DFT results

Within LAK on r²SCAN geometries, an O atom (bonded to 3 Ga; to 3 Ga and 1 Zn without the defect; 2.86 Å from the defect) at interstitial H (charge -1; as a hydroxyl; nearest metals Ga at 2.4 Å, Zn at 2.5 Å, Ga at 2.8 Å, In at 2.8 Å and Zn at 3.0 Å) in non-crystalline In–Ga–Zn oxide with [In]:[Ga]:[Zn] = 1:4:1 (remark: such values missed their lab check; a learned potential made the glass; metals trap two of the electrons, and in HSE06 such forms are almost never as stable as charge +1) is found to have a NQCC C_Q for ¹⁷O of 5.01 MHz.
An O atom (bonded to 3 In and 1 Zn; 3.25 Å from the defect) at an O vacancy holding two H (charge 0; as two H on metals; the missing O was bonded to 4 In; nearest metals In at 2.1 Å, In at 2.3 Å, In at 2.4 Å, In at 2.8 Å and Zn at 3.7 Å) in a-In-Zn-O (cation ratio In:Zn = 2:1) was studied in LAK on r²SCAN geometries (remark: such values missed their lab check; a learned potential made the glass), where its NQCC C_Q for ¹⁷O equals 2.53 MHz.
An O atom (bonded to 3 In and 1 Zn; 3.47 Å from the defect) at an O vacancy (charge +2; the missing O was bonded to 2 In and 1 Ga; nearest metals In at 2.0 Å, In at 2.3 Å, Ga at 2.5 Å, In at 3.1 Å and In at 3.4 Å) in non-crystalline In–Ga–Zn oxide with [In]:[Ga]:[Zn] = 2:1:1 was studied in r2SCAN (remark: such values missed their lab check; a learned potential made the glass; includes a lasting rearrangement of the glass), where its NQCC C_Q for ¹⁷O equals -2.89 MHz and its quadrupolar asymmetry equals 0.27.
Within LAK on r²SCAN geometries, an O atom (bonded to 3 In; 3.71 Å from the defect) at an O vacancy holding one H (charge +1; as H on metal; the missing O was bonded to 2 In and 1 Ga; nearest metals Ga at 1.9 Å, In at 1.9 Å, In at 2.5 Å, Ga at 2.9 Å and Zn at 3.0 Å) in amorphous In-Ga-Zn oxide (In:Ga:Zn = 2:3:1) (remark: such values missed their lab check; a learned potential made the glass) is found to have a NQCC C_Q for ¹⁷O of 5.70 MHz.
An O atom (neighbours Ga at 1.87 Å (which has 4 O), Ga at 1.96 Å (5 O), Ga at 2.00 Å (4 O), Ga at 2.25 Å (5 O); 2.92 Å from the defect) at an O vacancy (charge +2; the missing O was bonded to 3 Ga; nearest metals Ga at 2.3 Å, Ga at 2.3 Å, Ga at 2.9 Å, Ga at 3.0 Å and Zn at 3.3 Å) in a-Ga-Zn-O (cation ratio Ga:Zn = 5:1) was studied in LAK on r²SCAN geometries (remark: such values missed their lab check; a learned potential made the glass; includes a lasting rearrangement of the glass), where its NQCC C_Q for ¹⁷O equals 3.19 MHz and its quadrupolar asymmetry equals 0.32.
Within r2SCAN, an O atom (bonded to 1 In and 2 Zn; 2.64 Å from the defect) at an O vacancy with two H 4.3 Å away (charge 0; as two H on metals; the missing O was bonded to 4 In; the metals nearest to the vacant site are In at 2.2 Å, In at 2.7 Å, In at 2.7 Å, In at 2.9 Å and Zn at 3.0 Å) in amorphous In-Zn oxide (In:Zn = 1:2) (remark: such values missed their lab check; a learned potential made the glass; includes a lasting rearrangement of the glass) is found to have a NQCC C_Q for ¹⁷O of 4.09 MHz and a quadrupolar asymmetry of 0.40.
An O atom (bonded to 4 Zn; 2.61 Å from the defect) at interstitial H (charge -1; as H on metal; nearest metals Zn at 1.6 Å, Zn at 1.8 Å, Zn at 3.1 Å, Zn at 3.2 Å and Ga at 3.3 Å) in a-Ga-Zn-O (cation ratio Ga:Zn = 1:5) was studied in r2SCAN (remark: such values missed their lab check; a learned potential made the glass; usually not the lowest form at this charge), where its NQCC C_Q for ¹⁷O equals -1.92 MHz and its quadrupolar asymmetry equals 0.39.
An O atom (bonded to 1 In, 1 Ga and 2 Zn at 1.96 to 2.20 Å) in amorphous In-Ga-Zn oxide (In:Ga:Zn = 1:2:1) (defect-free, quenched sample 8) was studied in r2SCAN (remark: such values missed their lab check; a learned potential made the glass; the sign means little, as η is near 1), where its NQCC C_Q for ¹⁷O equals 2.37 MHz and its quadrupolar asymmetry equals 0.98.
An O atom (bonded to 1 In and 4 Zn at 1.97 to 2.31 Å) in non-crystalline In–Ga–Zn oxide with [In]:[Ga]:[Zn] = 2:1:3 (pristine, quenched model 3) was studied in HSE06 on r²SCAN geometries (remark: such values missed their lab check; a learned potential made the glass), where its NQCC C_Q for ¹⁷O equals -1.67 MHz.
An O atom (bonded to 4 In; 3.27 Å from the defect) at an O vacancy holding one H (charge -1; as H on metal; the missing O was bonded to 4 In; nearest metals In at 1.5 Å, In at 2.1 Å, In at 2.2 Å, In at 2.5 Å and Zn at 3.7 Å) in amorphous In-Ga-Zn oxide (In:Ga:Zn = 5:1:6) was studied in HSE06 on r²SCAN geometries (remark: such values missed their lab check; a learned potential made the glass; it may ionize in a larger cell; metals trap two of the electrons, and in HSE06 such forms are almost never as stable as charge +1), where its NQCC C_Q for ¹⁷O equals 2.34 MHz.
An O atom (bonded to 3 In; 2.28 Å from the defect) at an O vacancy holding two H (charge 0; as two H on metals; the missing O was bonded to 2 In and 2 Ga; nearest metals Ga at 1.8 Å, In at 2.3 Å, Ga at 2.5 Å, In at 2.6 Å and Ga at 3.5 Å) in a-In-Ga-O (cation ratio In:Ga = 3:1) was studied in LAK on r²SCAN geometries (remark: such values missed their lab check; a learned potential made the glass), where its NQCC C_Q for ¹⁷O equals 5.88 MHz.
An O atom (bonded to 2 In and 2 Zn; 3.01 Å from the defect) at interstitial H (charge -1; as a hydroxyl; nearest metals Ga at 2.5 Å, In at 2.6 Å, Zn at 2.6 Å, Zn at 3.0 Å and In at 3.1 Å) in non-crystalline In–Ga–Zn oxide with [In]:[Ga]:[Zn] = 3:2:1 was studied in LAK on r²SCAN geometries (remark: such values missed their lab check; a learned potential made the glass; it may ionize in a larger cell; metals trap two of the electrons, and in HSE06 such forms are almost never as stable as charge +1; includes a lasting rearrangement of the glass; the sign means little, as η is near 1), where its NQCC C_Q for ¹⁷O equals -2.20 MHz.
Within r2SCAN, an O atom (bonded to 3 In at 2.07 to 2.15 Å) in non-crystalline In–Ga–Zn oxide with [In]:[Ga]:[Zn] = 10:1:1 (pristine, quenched model 5) (remark: such values missed their lab check; a learned potential made the glass) is found to have a NQCC C_Q for ¹⁷O of 5.02 MHz and a quadrupolar asymmetry of 0.16.
An O atom (bonded to 3 In and 1 Zn; 2.91 Å from the defect) at interstitial H (charge -1; as H on metal; nearest metals In at 1.8 Å, In at 2.1 Å, In at 2.8 Å, In at 3.1 Å and In at 3.2 Å) in amorphous In-Zn oxide (In:Zn = 5:1) was studied in HSE06 on r²SCAN geometries (remark: such values missed their lab check; a learned potential made the glass; usually not the lowest form at this charge), where its NQCC C_Q for ¹⁷O equals 3.05 MHz.
An O atom (bonded to 1 In, 1 Ga and 2 Zn; 2.65 Å from the defect) at an O vacancy with one H 3.1 Å away (charge -1; as H on metal; the missing O was bonded to 1 In, 1 Ga and 2 Zn; the metals nearest to the vacant site are In at 1.7 Å, In at 2.1 Å, Zn at 2.2 Å, Ga at 2.7 Å and Zn at 3.2 Å) in non-crystalline In–Ga–Zn oxide with [In]:[Ga]:[Zn] = 1:1:2 was studied in LAK on r²SCAN geometries (remark: such values missed their lab check; a learned potential made the glass; metals trap two of the electrons, and in HSE06 such forms are almost never as stable as charge +1; includes a lasting rearrangement of the glass), where its NQCC C_Q for ¹⁷O equals 3.04 MHz.
An O atom (bonded to 2 In and 1 Ga; 2.86 Å from the defect) at interstitial H (charge -1; as a hydroxyl; nearest metals In at 2.4 Å, In at 2.7 Å, In at 2.7 Å, In at 3.0 Å and Ga at 3.2 Å) in non-crystalline In–Ga–Zn oxide with [In]:[Ga]:[Zn] = 3:1:1 was studied in LAK on r²SCAN geometries (remark: such values missed their lab check; a learned potential made the glass; the structure isn't a minimum in HSE06; it may ionize in a larger cell; metals trap two of the electrons, and in HSE06 such forms are almost never as stable as charge +1; the sign means little, as η is near 1), where its NQCC C_Q for ¹⁷O equals -4.21 MHz.
Within HSE06 on r²SCAN geometries, an O atom (bonded to 3 In and 1 Zn; 2.72 Å from the defect) at an O vacancy holding one H (charge -1; as H on metal; the missing O was bonded to 1 In and 3 Zn; nearest metals Zn at 1.3 Å, In at 2.0 Å, Zn at 2.1 Å, Zn at 2.3 Å and Zn at 3.1 Å) in amorphous In-Zn oxide (In:Zn = 1:3) (remark: such values missed their lab check; a learned potential made the glass; it may ionize in a larger cell; metals trap two of the electrons, and in HSE06 such forms are almost never as stable as charge +1) is found to have a NQCC C_Q for ¹⁷O of 1.74 MHz.
Within LAK on r²SCAN geometries, an O atom (bonded to 2 In and 2 Zn; 3.37 Å from the defect) at interstitial H (charge +1; as a hydroxyl; nearest metals Zn at 2.4 Å, Zn at 2.5 Å, Zn at 2.5 Å, In at 2.6 Å and In at 2.7 Å) in amorphous In-Ga-Zn oxide (In:Ga:Zn = 5:1:3) (remark: such values missed their lab check; a learned potential made the glass; the structure isn't a minimum in HSE06; includes a lasting rearrangement of the glass; the sign means little, as η is near 1) is found to have a NQCC C_Q for ¹⁷O of -1.92 MHz.
Within r2SCAN, an O atom (bonded to 1 In and 2 Ga; 2.36 Å from the defect) at an O vacancy holding one H (charge +1; as H on metal; the missing O was bonded to 2 In and 2 Ga; nearest metals Ga at 1.6 Å, In at 2.2 Å, In at 2.3 Å, Ga at 2.6 Å and Ga at 3.6 Å) in a-In-Ga-O (cation ratio In:Ga = 1:1) (remark: such values missed their lab check; a learned potential made the glass) is found to have a NQCC C_Q for ¹⁷O of 5.42 MHz and a quadrupolar asymmetry of 0.30.
Within HSE06 on r²SCAN geometries, an O atom (bonded to 2 Ga and 2 Zn; 3.99 Å from the defect) at interstitial H (charge +1; as a hydroxyl; nearest metals Zn at 2.3 Å, Ga at 2.3 Å, Zn at 2.8 Å, Ga at 2.9 Å and Ga at 3.0 Å) in amorphous In-Ga-Zn oxide (In:Ga:Zn = 1:3:2) (remark: such values missed their lab check; a learned potential made the glass; includes a lasting rearrangement of the glass; the sign means little, as η is near 1) is found to have a NQCC C_Q for ¹⁷O of 3.37 MHz.
Within r2SCAN, an O atom (bonded to 1 In and 2 Zn; 3.36 Å from the defect) at an O vacancy (charge 0; the missing O was bonded to 1 In and 2 Zn; nearest metals Zn at 1.4 Å, Zn at 1.7 Å, In at 1.9 Å, Zn at 3.4 Å and Zn at 3.5 Å) in a-In-Zn-O (cation ratio In:Zn = 1:1) (remark: such values missed their lab check; a learned potential made the glass) is found to have a NQCC C_Q for ¹⁷O of 4.42 MHz and a quadrupolar asymmetry of 0.23.
An O atom (bonded to 4 In; 3.15 Å from the defect) at an O vacancy (charge +2; the missing O was bonded to 4 In; nearest metals In at 2.1 Å, In at 2.3 Å, In at 2.6 Å, In at 2.7 Å and In at 3.3 Å) in amorphous In2O3 was studied in LAK on r²SCAN geometries (remark: such values missed their lab check; a learned potential made the glass), where its NQCC C_Q for ¹⁷O equals 2.03 MHz.
An O atom (bonded to 2 In and 1 Ga; 3.82 Å from the defect) at interstitial H (charge -1; as a hydroxyl; nearest metals Zn at 2.3 Å, In at 2.6 Å, In at 2.6 Å, Zn at 2.9 Å and In at 3.0 Å) in non-crystalline In–Ga–Zn oxide with [In]:[Ga]:[Zn] = 4:1:1 was studied in HSE06 on r²SCAN geometries (remark: such values missed their lab check; a learned potential made the glass; it may ionize in a larger cell; metals trap two of the electrons, and in HSE06 such forms are almost never as stable as charge +1), where its NQCC C_Q for ¹⁷O equals 4.66 MHz.
Within LAK on r²SCAN geometries, an O atom (bonded to 1 In and 2 Ga; 3.09 Å from the defect) at interstitial H (charge +1; as a hydroxyl; nearest metals Ga at 2.5 Å, Ga at 2.6 Å, In at 2.8 Å, Ga at 2.8 Å and Ga at 2.8 Å) in a-In-Ga-O (cation ratio In:Ga = 1:5) (remark: such values missed their lab check; a learned potential made the glass; includes a lasting rearrangement of the glass) is found to have a NQCC C_Q for ¹⁷O of 5.57 MHz.